Computed values

compound & symmetry & functional & remark & magnetic moment [Bohr magnetons per atom] \\
\hline
Sm₂GeB₂O₈ & Pbcn & DFT (r2SCAN) & 4f moments left out & 0.00 \\
LiMgGaF₆ & P4₂nm & r2SCAN+rVV10 & - & 0.00 \\
Ca₇FeTa₃₂O₈₈ & C2 & DFT (r2SCAN) & the magnetic order is undecided & 0.03 \\
CdIn₄As₄Se & R3m & hybrid DFT (HSE06) & - & 0.00 \\
Hf₃Se₄ & I4₁32 & r2SCAN+rVV10 & - & 0.00 \\
InSiS₃ & P3̄1m & HSE06+D3 & - & 0.00 \\
gallium(III) arsenide & I4/mmm & r2SCAN+rVV10 & - & 0.00 \\
La₂PtGe & P2₁/m & r2SCAN+rVV10 & - & 0.00 \\